We ran r2SCAN, Reuss's bound at 300 K on FeB-type HfSi in Pnma and found that its r2SCAN Reuss-averaged bulk modulus at room temperature is 153.8 GPa.